gaseous Ru(allyl)I(CO)2⁺ (doublet, cation of: (allyl)dicarbonyliodoruthenium) was studied in ωB97X-D3(BJ), where its Hirshfeld spin population on the allyl ligand equals 0.07, its Hirshfeld spin population on the I atom equals 0.61, its lowest Hirshfeld spin population on one carbonyl ligand equals -0.01 and its highest Hirshfeld spin population on one carbonyl ligand equals 0.03.